Simulation summary

## As$_6$Ga$_5$In in P$\bar{4}$m2, tetragonal, Zn on the Ga site (site 3 of 3), sublattice concentration 1/20
HSE06 results
substitution energy: 0.94 eV

## Cu$_7$In in Fm$\bar{3}$m, cubic, Fe on the Cu site (next to 10 Cu and 2 In), sublattice concentration 1/28
SevenNet-0 (machine-learned potential) results
substitution energy: 0.78 eV

## IrSnSrZn in R3m, rhombohedral, In on the Sn site, sublattice concentration 1/8
PBEsol results
substitution energy: 0.46 eV

## Ga$_3$Hf$_3$Sb$_3$Ti$_7$ in P$\bar{6}$2m, hexagonal, As on the Sb site, sublattice concentration 1/6
HSE06 results
substitution energy: -1.11 eV

## Pb7SnS8 in P4/mmm, P substituting for S (site 3 of 4), 1 in 16
LDA results
remark: doubtful: it includes the strain energy of another functional's geometry
substitution energy: 1.93 eV

## PtS$_4$Ti in P$\bar{3}$m1, trigonal, Al on the Pt site, sublattice concentration 1/6
HSE06+D3(BJ) results
remark: doubtful: it includes the strain energy of another functional's geometry
substitution energy: -1.33 eV

## Sc$_5$Si$_6$ in P2/m, monoclinic, Ti on the Sc site (site 2 of 3), sublattice concentration 1/20
SevenNet-l3i5 (machine-learned potential) results
substitution energy: 0.08 eV

## stibnite S$_3$Sb$_2$ in Pnma, orthorhombic, Ge on the S site (2-fold site), sublattice concentration 1/24
LDA results
remark: doubtful: it includes the strain energy of another functional's geometry
substitution energy: 1.78 eV